Na2AgF3 (Immm) | GGA-PBEsol | calculated smallest direct gap 1.984 eV
Au3NbSe4 (P-43m) | r2SCAN meta-GGA | calculated smallest direct gap 1.198 eV